- Na4HgP2 [R-3m, #166], mercury vacancy: r²SCAN+rVV10 with HSE06 band edges donor level (+1/0) above Ev 0.72 eV, donor level (+1/0) below Ec 0.87 eV, double acceptor level (−1/−2) above Ev 1.55 eV, double acceptor level (−1/−2) below Ec 0.03 eV
- In2GeS4 [Pnma, #62], sulfur-on-germanium antisite: r²SCAN with HSE06 band edges (remark: further charges may be stable) transition level (+2/0) above Ev 0.17 eV, transition level (+2/0) below Ec 1.12 eV
- silver tellurite [P21/c, #14], oxygen vacancy: DD-RSH-CAM (remark: further charges may be stable; From another starting structure this defect rearranged the whole cell, so a lower form exists, its energies are upper limits, and its levels may be wrong) double donor level (+2/+1) above Ev 0.88 eV, double donor level (+2/+1) below Ec 3.18 eV, donor level (+1/0) above Ev 1.48 eV, donor level (+1/0) below Ec 2.58 eV
- Ag2HgSnSe3S [Cm], Se vacancy, site 2a at 0.65 0 0.22: HSE (remark: further charges may be stable) transition level (+2/0) above Ev 0.25 eV, transition level (+2/0) below Ec 0.36 eV